Calculated properties

* BF on Mo(110): rev-vdW-DF2 shortest bond from adsorbate B to surface Mo 2.23 Å, B-F bond length within the adsorbate 1.33 Å